Task: estimate the r2SCAN+rVV10 result for the reaction O-H* + AlMe2(OiPr) → O-AlMe(OiPr)* + CH4 (first ligand exchange) on amorphous Ta2O5 surface bearing 4.7 OH groups per nm² (1.27 nm² surface cell) (remark: not checked against measurements; one patch of a glass that a learned potential made).
Answer: adsorption energy before reaction (negative if bound) -2.57 eV, reaction energy (from the separated reactants to the separated products) -3.46 eV, reaction energy (from the separated reactants to the adsorbed products, before desorption) -3.72 eV and desorption energy of the gaseous product 0.26 eV